Simulation summary

formula, space group, theory, result
In₅GaP₆, P3m1, r2SCAN, "wavenumber of the lowest-lying optical phonon at the Brillouin zone centre (negative if imaginary) 36.34 cm⁻¹; lattice thermal conductivity at 300 K, averaged over x, y and z 40.18 W/m·K; phonon thermal conductivity κph in the plane normal to c at 300 K 43.10 W/m·K; average lattice thermal conductivity of the isotopically pure crystal at 300 K 40.61 W/m·K"
LiZnPO₄, I-4, PBEsol, ΘD (elastic) 426.6 K